DFT results

crystal  symmetry  case  functional  remark  result  observed
RhIrO4  Cmmm  (100) surface, 12.8 Å film  PBE  -  mean nearest-neighbor separation 1.966 angstrom; distance between the top and bottom atomic planes of the slab 12.07 angstrom; separation of the closest pair of atoms 1.924 angstrom  -
silver  Fm-3m, #225  (110) surface plane, 17.6 Å thick film  LDA  doubtful: it includes the strain energy of another functional's geometry  specific surface energy 1.29 J m-2  Ag (Fm-3m): mean surface energy 1.1 J/m² (at the melting point)
Al$_{2}$GaNP$_{2}$  P3m1, #156  mercury-on-gallium substitution, substitution level 1/4  PBEsol  -  unit-cell edge length a 3.652 angstrom; unit-cell edge length c 9.098 angstrom; average bond length at the dopant site (4 nearest neighbors) 2.444 angstrom; relative change in volume per atom 1.881 %  -
Co$_{3}$Cu$_{3}$Fe$_{2}$  P4mm, #99  -  PBEsol  -  E$_{f}$ 0.09 eV/atom  -
cadmium chloride  -  sheet  r2SCAN  -  unit-cell edge length a 3.850 angstrom; vertical distance between the top and bottom atoms 2.888 angstrom  -
HfSi$_{2}$Ti  Pmn2$_{1}$, #31  -  PBE  -  V/N 16.1 Å^3/atom  -
Bi$_{2}$CaMg$_{2}$  P-3m1, #164  neutral magnesium-on-calcium antisite defect, relative to the pure elements, supercell of 30 atoms  PBE+D3(BJ)  doubtful: it includes the strain energy of another functional's geometry  energy of formation 1.91 eV  -
Al$_{2}$CdSb$_{4}$Sn  Cm, #8  (010) surface plane, 6.7 Å thick film  vdW-DF  -  workfunction 4.80 eV  -
PtZnSi2  P-3m1  -  SevenNet-l3i5 (machine-learned potential)  -  V/N 17.6 Å^3/atom  -
rutile zinc fluoride  -  -  HSE06@PBE  -  calculated E$_{g}$ 6.10 eV  band gap 7.0 eV
CaH$_{4}$Mg  P2$_{1}$/m, #11  (100) surface plane, 5.8 Å thick film  LDA  -  conduction band minimum below the vacuum level 2.90 eV  -
Pd$_{4}$Se  P-42$_{1}$c, #114  -  r2SCAN+rVV10  -  DOS within ~0.2 eV of E$_{F}$ 0.454 states/eV per atom  -
wurtzite ZnS  P63mc  (11-20) surface, 5.8 Å film  WC  -  conduction band minimum below the vacuum level 3.61 eV  ZnS (zincblende, F-43m): electron affinity 3.9 eV
AlAsGaP  Cm, #8  -  LDA  doubtful: it includes the strain energy of another functional's geometry  E$_{f}$ -0.41 eV/atom  -
Co$_{2}$HfSi$_{2}$  I4/mmm, #139  -  PET-MAD-S 1.6 (machine-learned potential)  -  V/N 13.1 Å^3/atom  -
Bi$_{2}$PbSb$_{2}$Te$_{7}$  P3m1, #156  cadmium-on-antimony substitution (site 2 of 2), substitution level 1/6  PBE+D3(BJ)  -  calculated largest E$_{g}$ near the Fermi energy 0.397 eV; calculated occupied-unoccupied gap 0.000 eV  -